First-principles data

GaAlBAs2P (space group P21, no. 4) / TM (remark: doubtful: it includes the strain energy of another functional's geometry) / energy relative to the C2 order -0.502 meV/atom
C7H8N4O (space group P21, no. 4) / DSH / calculated smallest direct gap 6.580 eV
ZrTiIr6 (space group Fm-3m, no. 225), +1.6% axial strain in the [001] direction / DFT (PBEsol) / calculated band gap 0.0 eV
Sr3As2O4Te2 (space group R-3m, no. 166) / rVV10 / density 5.452 g/cm³ / mean distance to the nearest neighbour 2.612 Å / lattice constant a 3.750 Å / lattice constant c 54.90 Å / mean distance from the As site to its 6 nearest neighbours 2.659 Å